Simulation summary

With r2SCAN, we obtain for LaGaAl3 [I4mm, tetragonal] a shear modulus of 33 GPa and a Young's modulus of 88 GPa. With r2SCAN, we obtain for RbNiSnO4 [P21/m, monoclinic] a largest atomic moment of 0.90 μB, a magnetisation of 0.11 T and a lead of parallel spins over the best other order of 0.0 meV per magnetic atom. With r2SCAN+rVV10, we obtain for Cs2AuGaCl6 [I4/mmm] (no spin) a density of 4.39 g/cm³ and a cohesive energy of 3.20 eV/atom. Calculations on BaGa2GeSe6 [P1, triclinic] with an optimally tuned hybrid (PBE-based) yield a tuned share of exact exchange at short range of 32.1 % and a spread of the Wannier function that it's tuned on of 2.70 Å². With HSE06 with spin-orbit coupling, we obtain for Cu2HgSiS4 [I-42m, tetragonal] a theoretical band gap of 1.7 eV. With r2SCAN, we obtain for CsBrO3 [R3m, rhombohedral] a volume of 20 Å³ per atom. With PBE, we obtain for Co2Te3S15 [R3, rhombohedral] a formation energy of -0.1 eV per atom. With r2SCAN, we obtain for LiCuMn3Se4 [Pccm, orthorhombic] a volume of 23 Å³ per atom. Calculations on Ba4MgO5 [P4/nmm] with r2SCAN yield a bulk modulus of 83 GPa. Calculations on GdAs [Fm-3m] with r2SCAN yield a largest atomic moment of 7.03 μB, a magnetisation of 0.00 T, a size of the spin polarisation at Fermi level of 0.0 % and a lead of parallel spins over the best other order of -4 meV per magnetic atom. Calculations on ThIrAs [P63mc, hexagonal] with PBE yield a formation energy of -1.1 eV per atom. Calculations on Sr2CrO3 [Immm] (start: r²SCAN) with G0W0@r2SCAN yield a band gap by G0W0 from r2SCAN of 1.92 eV, a least direct gap within one spin by G0W0 from r2SCAN of 2.00 eV, a splitting of the conduction edge between the spins by G0W0 from r2SCAN of 0.00 eV and a splitting of the valence edge between the spins by G0W0 from r2SCAN of 0.00 eV.